Calculated properties

Formula & Case & Method & Remark & Result \\
\hline
amorphous SiO2 between Mo(110) electrodes with 1.8 more O per nm² & interstitial C (0.3 Å outside the electrode's outer plane; nearest its centre are C at 0.0 Å, Mo at 2.0 Å and Mo at 2.0 Å) in a stack & PBEsol on r2SCAN geometries & atoms' shifts narrowly missed their lab check; one small model of the interface; the stack has a lower, rebuilt form & initial-state Mo 3d binding-energy shift caused by the defect (one atom 3.9 Å from the defect's centre, the lower in value of 2 sorts there) -0.10 eV; initial-state Mo 3d binding-energy shift caused by the defect (mean over 2 atoms 3.9 Å from the defect's centre, the higher in value of 2 sorts there) 0.01 eV \\
Mo(110)–monoclinic HfO2(010)–Mo(110) junction with O added at an areal density of 5.6 nm⁻² & interstitial H (1.6 Å into the monoclinic HfO2(010) from the electrode's outer plane; nearest its centre are H at 0.0 Å, Mo at 1.8 Å and Hf at 2.0 Å) in a stack & PBEsol on r2SCAN geometries & atoms' shifts narrowly missed their lab check; one small model of the interface & initial-state Mo 3d binding-energy shift caused by the defect (one atom 3.5 Å from the defect's centre, the lower in value of 2 sorts there) -0.02 eV; initial-state Mo 3d binding-energy shift caused by the defect (one atom 3.5 Å from the defect's centre, the higher in value of 2 sorts there) 0.04 eV; initial-state O 1s binding-energy shift caused by the defect (one atom 3.6 Å from the defect's centre) -0.07 eV \\